Calculated properties

Q: What does LDA against the same mixture give for hexagonal Pr-Mg-Bi compound Pr3MgBi5 (No. 193) (compare: mixture)?
A: The energy above the competing phase assemblage in the local-density approximation is -2 meV atom⁻¹.